compound & space group & theory & electric field gradient (EFG) Vzz at germanium nuclei [×10²¹ V/m²] & asymmetry parameter of the electric field gradient at Ge & magnitude of CQ(Ge) [MHz] & maximum germanium nuclear quadrupole resonance (NQR) frequency [MHz] \\
\hline
monoclinic Pd8PtGe2 & C2/m & r²SCAN & 5.45 & 0.54 & 25.8 & 4.20 \\